Q: What does r2SCAN give for Lu2 P1 S1 (space group No. 141)?
A: The ρ is 8.50 g/cm^3, the energy relative to competing phases is -10 meV per atom, the cohesive energy per atom is 5.77 eV/atom and the DOS(E_F) is 0.28 per eV per atom.

Task: estimate the r2SCAN+rVV10 result for P4S5 (space group P21/m).
Answer: ρ 2.28 g/cm^3, energy relative to competing phases 18 meV per atom and cohesive energy per atom 3.47 eV/atom
Experiment gives it a density of 2.26 g/cm³ (β, single crystal, X-ray density, X-ray diffraction).

Q: What does r2SCAN give for ScHfBeAl3 (space group R-3m)?
A: The ρ is 5.29 g/cm^3, the energy relative to competing phases is 31 meV per atom, the cohesive energy per atom is 4.59 eV/atom and the DOS(E_F) is 0.64 per eV per atom.

Q: What does vdW-DF-cx give for Pb2 S6 Ta3 (space group No. 160)?
A: The ρ is 8.42 g/cm^3, the energy relative to competing phases is 21 meV per atom and the DOS(E_F) is 0.49 per eV per atom.

Q: What does r2SCAN give for Zr5Sb3P (space group P63/mcm)?
A: The ρ is 7.49 g/cm^3, the energy relative to competing phases is 19 meV per atom, the cohesive energy per atom is 5.40 eV/atom and the DOS(E_F) is 0.66 per eV per atom.

Task: estimate the rev-vdW-DF2 result for Al1 Ba1 Cd1 H1 (space group No. 129).
Answer: ρ 4.90 g/cm^3 and DOS(E_F) 0.371 per eV per atom

Q: What does optB86b-vdW give for WSeS (space group P-6m2)?
A: The ρ is 8.46 g/cm^3 and the energy relative to competing phases is 13 meV per atom.

Q: What does r2SCAN+D4 give for BN (space group Imm2)?
A: The ρ is 1.96 g/cm^3 and the energy relative to competing phases is 133 meV per atom.
Experiment gives BN (cubic (β), F-43m) a density of 3480 kg/m³.

Task: estimate the r2SCAN result for Sc2 Se3 (space group No. 148).
Answer: ρ 4.43 g/cm^3, energy relative to competing phases 33 meV per atom and cohesive energy per atom 5.06 eV/atom
Experiment gives Sc2 Se3 (Fddd) a cohesive energy of 4.91 eV per atom (heats of formation). Experiment gives Sc2 Se3 (Sc2S3 type, orthorhombic, Fddd) a density of 4.55 g/cm³ (298 K).

Task: estimate the r2SCAN+rVV10 result for CsSbCl6 (space group C2/c).
Answer: ρ 3.36 g/cm^3, energy relative to competing phases -85 meV per atom and cohesive energy per atom 2.83 eV/atom

Task: estimate the r2SCAN result for perovskite TbScO₃.
Answer: ρ 6.80 g/cm^3 and energy relative to competing phases 4 meV per atom

Task: estimate the r2SCAN result for Na4 O3 (space group No. 10).
Answer: ρ 2.28 g/cm^3, energy relative to competing phases 45 meV per atom and cohesive energy per atom 3.05 eV/atom

Task: estimate the r2SCAN result for La1 N2 Ti1 (space group No. 129).
Answer: ρ 6.21 g/cm^3, energy relative to competing phases 50 meV per atom, cohesive energy per atom 6.23 eV/atom and DOS(E_F) 0.33 per eV per atom

Q: What does r2SCAN give for Sb2 Sn3 Te3 (space group No. 221)?
A: The ρ is 6.57 g/cm^3, the energy relative to competing phases is 98 meV per atom, the cohesive energy per atom is 2.81 eV/atom and the DOS(E_F) is 0.27 per eV per atom.

Task: estimate the r2SCAN+rVV10 result for ScAlN2 (space group R-3m).
Answer: ρ 4.25 g/cm^3, energy relative to competing phases 170 meV per atom and cohesive energy per atom 6.18 eV/atom

Task: estimate the r2SCAN result for Cs1 F3 Pb1 (space group No. 161).
Answer: ρ 5.97 g/cm^3, energy relative to competing phases -15 meV per atom and cohesive energy per atom 3.93 eV/atom
In the lab, Cs1 F3 Pb1 (Pm-3m) shows a density of 6 g/cm³.

Q: What does r2SCAN+rVV10 give for Au1 Ba2 Ca1 Cu2 O7 (space group No. 47)?
A: The ρ is 7.08 g/cm^3, the energy relative to competing phases is 45 meV per atom, the cohesive energy per atom is 4.77 eV/atom and the DOS(E_F) is 0.23 per eV per atom.

Q: What does r2SCAN give for As2 Mg5 Sb2 Sr1 (space group No. 164)?
A: The ρ is 3.91 g/cm^3, the energy relative to competing phases is 45 meV per atom and the cohesive energy per atom is 2.94 eV/atom.

Task: estimate the r2SCAN+U result for Co1 K1 O2 (space group No. 122).
Answer: ρ 3.65 g/cm^3 and energy relative to competing phases 18 meV per atom
When Co1 K1 O2 (tetragonal, P4/nmm) is measured, the density is 3.65 g/cm³ (powder, directly measured, not X-ray density).

Task: estimate the r2SCAN result for As2 Ca1 Y1 (space group No. 166).
Answer: ρ 4.49 g/cm^3, energy relative to competing phases 142 meV per atom, cohesive energy per atom 4.40 eV/atom and DOS(E_F) 0.68 per eV per atom

Q: What does r2SCAN+rVV10 give for Br4 Ca1 Lu2 Te2 (space group No. 12)?
A: The ρ is 5.38 g/cm^3, the energy relative to competing phases is 28 meV per atom and the cohesive energy per atom is 4.40 eV/atom.

Q: What does r2SCAN give for Ge2 Nb1 Sb2 Zr1 (space group No. 99)?
A: The ρ is 7.88 g/cm^3, the energy relative to competing phases is 1 meV per atom, the cohesive energy per atom is 4.67 eV/atom and the DOS(E_F) is 0.28 per eV per atom.

Q: What does r2SCAN give for Co1 Fe1 Ga1 Si1 (space group No. 216)?
A: The ρ is 8.02 g/cm^3, the energy relative to competing phases is 138 meV per atom, the cohesive energy per atom is 4.39 eV/atom and the DOS(E_F) is 0.21 per eV per atom.

Task: estimate the r2SCAN result for O4 Sb1 Ta1 (space group No. 33).
Answer: ρ 7.49 g/cm^3, energy relative to competing phases -35 meV per atom and cohesive energy per atom 6.07 eV/atom
In experiments on it, the density is 7.53 g/cm³ (stibiotantalite).